Computed values

Formula  Case  Method  Remark  Thermodynamic threshold energy at 0 K [eV]
gas-phase dissociative ionization e⁻ + SiMe2Br → SiMeBr + CH3⁺ + 2 e⁻  -  B2GP-PLYP-D3(BJ)//ωB97X-D3(BJ)  not checked against measurements  12.17
ionizing electron–molecule collision e + Al(OSiH3) → SiH3O + Al⁺ + 2e in the gas phase  -  CCSD(T)//ωB97X-D3(BJ)  not checked against measurements  11.96
Co(CO)4 + H⁻ channel of DEA to gaseous CoH(CO)4  -  r²SCAN-D4//ωB97X-D3(BJ)  not checked against measurements; the double hybrid and the other functionals disagree  2.00
gas-phase ion-pair formation e⁻ + Ga(C5Me5)Me2 → Ga(C5Me5)Me⁺ + CH3⁻ + e⁻  -  PBE0-D3(BJ)//ωB97X-D3(BJ)  not checked against measurements  7.84
gas-phase reaction e + HfOF2 → HfOF + F⁺ + 2e  -  ωB97M-V//ωB97X-D3(BJ)  not checked against measurements  23.82
gas-phase dissociative ionization e⁻ + HfCl(OMe)2 → HfCl(OMe)⁺ + OCH3 + 2 e⁻  -  ωB97M-V//ωB97X-D3(BJ)  not checked against measurements  11.87
the gas-phase dissociative ionization e⁻ + GeCp(OH) → Ge(OH) + Cp⁺ + 2 e⁻  -  ωB97M-V//ωB97X-D3(BJ)  not checked against measurements  11.09
gas-phase ion-pair formation e⁻ + WMe6 → WMe5⁺ + CH3⁻ + e⁻  -  PBE0-D3(BJ)//ωB97X-D3(BJ)  not checked against measurements  7.96
gas-phase dissociative electron attachment e⁻ + InCl2(OEt) → InCl2 + OEt⁻  -  PBE0-D3(BJ)//ωB97X-D3(BJ)  not checked against measurements  1.21
gas-phase dissociative electron attachment e⁻ + InH2(NHMe) → InH2⁻ + NHMe  -  PBE0-D3(BJ)//ωB97X-D3(BJ)  not checked against measurements  1.50
the gas-phase dissociative electron attachment e⁻ + SbH2(SH) → SbH(SH)⁻ + H  -  CCSD(T)//ωB97X-D3(BJ)  not checked against measurements  1.13
electron-induced heterolytic cleavage O2CH → HCO⁺ + O⁻ in the gas phase  parent molecule: the neutral radical of the formato ligand  r²SCAN-D4//ωB97X-D3(BJ)  not checked against measurements  11.54
gas-phase dissociative ionization e⁻ + imidazole → C3H3N2 (SMILES C1=CN=C[N]1) + H⁺ + 2 e⁻  -  PBE0-D3(BJ)//ωB97X-D3(BJ)  -  17.67
electron-attachment-induced fragmentation of vapor-phase FeCl3 into FeCl2⁻ and neutral Cl  -  CCSD(T)//ωB97X-D3(BJ)  not checked against measurements  0.48
the gas-phase dissociative electron attachment e⁻ + TaOBr → TaO + Br⁻  -  r²SCAN-D4//ωB97X-D3(BJ)  not checked against measurements; a ground state's spin is unsure  0.71
gas-phase DI process e⁻ + Mg(O2CH)2 → 2e⁻ + Mg(O2CH)⁺ + O2CH  -  PBE0-D3(BJ)//ωB97X-D3(BJ)  not checked against measurements  12.44
gas-phase dissociative electron attachment e⁻ + MgCpH → MgCp⁻ + H  -  r²SCAN-D4//ωB97X-D3(BJ)  not checked against measurements  2.16
gas-phase dissociative ionization e⁻ + InMeCl → InMe⁺ + Cl + 2 e⁻  -  r²SCAN-D4//ωB97X-D3(BJ)  not checked against measurements  10.24
gas-phase dissociative ionization e⁻ + AsH(NHMe)2 → As(NHMe)2 + H⁺ + 2 e⁻  -  ωB97M-V//ωB97X-D3(BJ)  not checked against measurements  16.38
gas-phase reaction e + CoCl2(AsH3) → CoCl(AsH3) + Cl⁺ + 2e  -  PBE0-D3(BJ)//ωB97X-D3(BJ)  not checked against measurements  16.57
the gas-phase dissociative electron attachment e⁻ + SiCpH → SiCp⁻ (rearranged) + H  -  ωB97M-V//ωB97X-D3(BJ)  not checked against measurements; a ground state's spin is unsure  2.48
gas-phase electron-impact dissociative ionization e + RuF2Cl2 → RuF2Cl⁺ + Cl + 2e  -  ωB97M-V//ωB97X-D3(BJ)  not checked against measurements; a ground state's spin is unsure  12.52
TeO2 + F⁻ channel of DEA to gaseous TeO2F  -  PBE0-D3(BJ)//ωB97X-D3(BJ)  not checked against measurements  -0.66
the gas-phase dissociative ionization e⁻ + HfF → Hf + F⁺ + 2 e⁻  -  ωB97M-V//ωB97X-D3(BJ)  not checked against measurements; an atom's spin-orbit lowering may be too small  24.30